(1̄11) facet of monoclinic HfO₂ hydroxylated to 2.3 terminal and 2.3 bridging OH sites per nm², band of the bend of OH bonded to two Hf (the lower in wavenumber of 2 such; 2 modes per cell) at the reacting site before the step O-H* + SiMe3(NMe2) → O-SiMe3* + HNMe2, cell area 1.3 nm² by r2SCAN+rVV10 (remark: not checked against measurements) => infrared intensity (per cell, field normal to the surface) 59 km/mol